Calculated properties

Q: What does r2SCAN+D3(BJ) give for C14H18Ag2Cl4N2 [C2/m, #12]?
A: The formation energy from the elements is -0.19 eV per atom.

Task: estimate the r2SCAN+D3(BJ) result for HfZrVS6 [P312, #149].
Answer: formation energy from the elements -1.55 eV per atom